Computed values

- Al/Rh-terminated RhAl(110) with one Al atom 2.2 Å below the surface replaced by Zn: BEEF-vdW on rescaled rev-vdW-DF2 geometries (remark: the same calculation in rev-vdW-DF2 missed its lab check on pure metals) substitution energy E_sub (Zn on the Al site, elemental solid reference states) 1.21 eV, E_seg (vs. equivalent site 4.3 Å deep, negative when this site is preferred) 0.15 eV
- Pt in place of one Si atom 4.2 Å below the Ru/Si-terminated CsCl-type RuSi(110) surface: RPBE on rescaled rev-vdW-DF2 geometries (remark: the same calculation in rev-vdW-DF2 missed its lab check on pure metals) substitution energy E_sub (Pt on the Si site, elemental solid reference states) 2.50 eV
- W_Ru in RuAl(110) (Al/Ru-terminated, site depth 2.1 Å): BEEF-vdW on rescaled rev-vdW-DF2 geometries (remark: the same calculation in rev-vdW-DF2 missed its lab check on pure metals) substitution energy E_sub (W on the Ru site, elemental solid reference states) 0.51 eV, E_seg (vs. equivalent site 4.2 Å deep, negative when this site is preferred) -0.83 eV
- Zr in place of one Ni atom 1.7 Å below the Ni/Si-terminated NiSi(111) surface, axes b < a < c, Zr relaxes off the site: r2SCAN+rVV10 on rescaled rev-vdW-DF2 geometries (remark: the same calculation in rev-vdW-DF2 missed its lab check on pure metals; a whole plane shifted sideways, so it may depend on the slab's size; metastable, as a structure with a displaced host atom lies lower) formation energy of substitutional Zr on the Ni site, referenced to solid Zr and ferromagnetic solid Ni 0.63 eV
- substitutional As at a lattice site 0.8 Å below the stepped Ru(10-15) surface: r2SCAN+rVV10 on rescaled rev-vdW-DF2 geometries (remark: the same calculation in rev-vdW-DF2 missed its lab check on pure metals) substitution energy of As for Ru (As referenced to gas-phase AsH3 minus 3/2 H2, Ru to solid Ru) -1.88 eV, E_seg (vs. equivalent site 3.9 Å deep, negative when this site is preferred) -2.03 eV
- substitutional Zn impurity at a lattice site 3.8 Å beneath the (100) surface of Ir: r2SCAN+rVV10 on rescaled rev-vdW-DF2 geometries (remark: the same calculation in rev-vdW-DF2 missed its lab check on pure metals; the real surface reconstructs, unlike this one) substitution energy E_sub (Zn on the Ir site, elemental solid reference states) -0.11 eV
- Ni in place of one Mo atom 0.7 Å below the stepped Mo(321) surface: BEEF-vdW on rescaled rev-vdW-DF2 geometries (remark: the same calculation in rev-vdW-DF2 missed its lab check on pure metals) substitution energy relative to bulk Mo and ferromagnetic bulk Ni -0.01 eV, E_seg (vs. equivalent site 4.0 Å deep, negative when this site is preferred) -0.83 eV
- Nb in place of one Ni atom 3.8 Å below the Si-terminated NiSi2(111) surface: r2SCAN+rVV10 on rescaled rev-vdW-DF2 geometries (remark: the same calculation in rev-vdW-DF2 missed its lab check on pure metals; a whole plane shifted sideways, so it may depend on the slab's size) formation energy of substitutional Nb on the Ni site, referenced to solid Nb and ferromagnetic solid Ni 2.94 eV
- one gallium atom incorporated on the molybdenum sublattice of Mo3Si at 4.1 Å below the silicon-terminated (110) face: rev-vdW-DF2 (remark: this method missed its lab check on pure metals) substitution energy of Ga for Mo (Ga referenced to gas-phase GaH3 minus 3/2 H2, Mo to solid Mo) 0.00 eV
- substitutional Ge impurity at a lattice site 2.1 Å beneath the (111) surface of Cu: BEEF-vdW on rescaled rev-vdW-DF2 geometries (remark: the same calculation in rev-vdW-DF2 missed its lab check on pure metals) substitution energy E_sub (Ge on the Cu site, elemental solid reference states) 0.12 eV, E_seg (vs. equivalent site 4.1 Å deep, negative when this site is preferred) 0.07 eV
- As in place of one N atom 0.8 Å below the N-terminated ε-TaN(10-11) surface, As relaxes off the site: RPBE on rescaled rev-vdW-DF2 geometries (remark: the same calculation in rev-vdW-DF2 missed its lab check on pure metals) substitution energy (As taken from gaseous AsH3 minus 3/2 H2, N returned to gaseous NH3 minus 3/2 H2) -0.09 eV, E_seg (vs. equivalent site 4.8 Å deep, negative when this site is preferred) -4.47 eV
- C in place of one Rh atom 0.8 Å below the Si-terminated MnP-type RhSi(011) surface, axes b < a < c, C relaxes off the site: rev-vdW-DF2 (remark: this method missed its lab check on pure metals) ΔE_f(C_Rh) vs. CH4(g) − 2 H2(g) and solid Rh 4.82 eV
- substitutional Ni impurity at a lattice site 4.4 Å beneath the (110) surface of W: rev-vdW-DF2 (remark: this method missed its lab check on pure metals) substitution energy relative to bulk W and ferromagnetic bulk Ni 1.07 eV
- one titanium atom incorporated on the tantalum sublattice of Al3Ta at 4.0 Å below the aluminum-terminated (110) face: BEEF-vdW on rescaled rev-vdW-DF2 geometries (remark: the same calculation in rev-vdW-DF2 missed its lab check on pure metals) substitution energy E_sub (Ti on the Ta site, elemental solid reference states) -0.31 eV
- magnesium incorporated at one Si lattice site 0.5 Å beneath the Si-terminated (112) surface of WSi2 (tetragonal): rev-vdW-DF2 (remark: this method missed its lab check on pure metals) substitution energy E_sub (Mg on the Si site, elemental solid reference states) -0.12 eV, E_seg (vs. equivalent site 4.4 Å deep, negative when this site is preferred) -1.54 eV
- Co/Si-terminated CoSi(100) with one Co atom 4.3 Å below the surface replaced by Sb: rev-vdW-DF2 (remark: this method missed its lab check on pure metals; the clean slab may be magnetic; metastable, as a structure with a displaced host atom lies over 1 eV lower) reaction energy for substituting Sb for Co, consuming SbH3(g) and releasing 3/2 H2(g) and ferromagnetic Co(s) 4.02 eV
- single S-for-Si substitution in the terminating Si plane of CoSi2(111): rev-vdW-DF2 (remark: this method missed its lab check on pure metals; the thin clean slab is slightly more stable with its upper planes slid) ΔE for host + H2S(g) → host with S replacing one Si + H2(g) + Si(s) -0.86 eV, E_seg (vs. equivalent site 6.1 Å deep, negative when this site is preferred) -1.65 eV
- substitutional Ta at a lattice site 4.5 Å below the stepped Rh(211) surface: BEEF-vdW on rescaled rev-vdW-DF2 geometries (remark: the same calculation in rev-vdW-DF2 missed its lab check on pure metals) substitution energy E_sub (Ta on the Rh site, elemental solid reference states) -1.88 eV
- aluminum replacing one host atom in the outermost plane of the titanium (0001) surface: RPBE on rescaled rev-vdW-DF2 geometries (remark: the same calculation in rev-vdW-DF2 missed its lab check on pure metals; magnetic, but relaxed without spin) substitution energy E_sub (Al on the Ti site, elemental solid reference states) -1.28 eV, E_seg (vs. equivalent site 4.5 Å deep, negative when this site is preferred) -0.32 eV
- F in place of one Sc atom 2.6 Å below the Al/Sc-terminated Al3Sc(111) surface, F relaxes off the site: BEEF-vdW on rescaled rev-vdW-DF2 geometries (remark: the same calculation in rev-vdW-DF2 missed its lab check on pure metals) substitution energy ΔE_sub (F source: HF gas minus 0.5 H2, Sc sink: solid Sc) 1.97 eV, E_seg (vs. equivalent site 4.9 Å deep, negative when this site is preferred) -0.51 eV
- one nickel atom incorporated on the tantalum sublattice of TaSi2 at 4.2 Å below the silicon-terminated (10-12) face: r2SCAN+rVV10 on rescaled rev-vdW-DF2 geometries (remark: the same calculation in rev-vdW-DF2 missed its lab check on pure metals) substitution energy relative to bulk Ta and ferromagnetic bulk Ni 2.66 eV
- W in place of one Si atom 4.5 Å below the Mo/Si-terminated tetragonal MoSi2(110) surface: r2SCAN+rVV10 on rescaled rev-vdW-DF2 geometries (remark: the same calculation in rev-vdW-DF2 missed its lab check on pure metals) substitution energy E_sub (W on the Si site, elemental solid reference states) 3.50 eV
- substitutional Pd at the Ti site 4.7 Å below the Si-terminated C54-TiSi2(111) surface, unit cell with a < b < c: BEEF-vdW on rescaled rev-vdW-DF2 geometries (remark: the same calculation in rev-vdW-DF2 missed its lab check on pure metals; the clean surface is partly reconstructed) substitution energy E_sub (Pd on the Ti site, elemental solid reference states) 1.70 eV
- Al/Ni-terminated NiAl(110) with one outermost Al atom replaced by Sn: RPBE on rescaled rev-vdW-DF2 geometries (remark: the same calculation in rev-vdW-DF2 missed its lab check on pure metals) Sn-for-Al substitution energy vs. α-Sn(s) and Al(s) 0.06 eV, E_seg (vs. equivalent site 4.2 Å deep, negative when this site is preferred) -1.60 eV
- tin in place of an copper atom in amorphous Cu50Ta50, avg. over sites: RPBE on r2SCAN geometries (remark: not checked against measurements; a learned potential made the glass; only 2 sites gave a value) energy of substitution with Sn and Cu chemical potentials taken from the bulk elements 0.31 eV
- one germanium atom replacing titanium at a lattice site 4.2 Å below the terminating aluminum layer of the gamma-phase TiAl (110) surface, hkl relative to the axes of the 4-atom unit cell: r2SCAN+rVV10 on rescaled rev-vdW-DF2 geometries (remark: the same calculation in rev-vdW-DF2 missed its lab check on pure metals; the slab may have a lower magnetic state) substitution energy E_sub (Ge on the Ti site, elemental solid reference states) 0.17 eV
- substitutional N on one Si site 2.7 Å below the Si-terminated IrSi(011) surface, axis convention b < a < c, N relaxes away from the substitutional site: rev-vdW-DF2 (remark: this method missed its lab check on pure metals) substitution energy of N for Si (N referenced to gas-phase NH3 minus 3/2 H2, Si to solid Si) 4.31 eV, E_seg (vs. equivalent site 4.5 Å deep, negative when this site is preferred) -0.78 eV
- substitutional S on one Si site 0.4 Å below the Si-terminated NbSi2(10-12) surface: rev-vdW-DF2 (remark: this method missed its lab check on pure metals) ΔE for host + H2S(g) → host with S replacing one Si + H2(g) + Si(s) -1.44 eV, E_seg (vs. equivalent site 4.1 Å deep, negative when this site is preferred) -1.63 eV
- substitutional P on one Si site 5.3 Å below the Si-terminated ZrSi2(021) surface, axes c < a < b: BEEF-vdW on rescaled rev-vdW-DF2 geometries (remark: the same calculation in rev-vdW-DF2 missed its lab check on pure metals) substitution energy of P for Si (P referenced to gas-phase PH3 minus 3/2 H2, Si to solid Si) -0.42 eV
- Ni_Ir in IrAl(110) (Al/Ir-terminated, site depth 0.3 Å): RPBE on rescaled rev-vdW-DF2 geometries (remark: the same calculation in rev-vdW-DF2 missed its lab check on pure metals) substitution energy relative to bulk Ir and ferromagnetic bulk Ni 0.47 eV, E_seg (vs. equivalent site 4.4 Å deep, negative when this site is preferred) -0.26 eV
- P in place of one Al atom 5.4 Å below the Al-terminated Al3Ti(110) surface: r2SCAN+rVV10 on rescaled rev-vdW-DF2 geometries (remark: the same calculation in rev-vdW-DF2 missed its lab check on pure metals) substitution energy of P for Al (P referenced to gas-phase PH3 minus 3/2 H2, Al to solid Al) -0.43 eV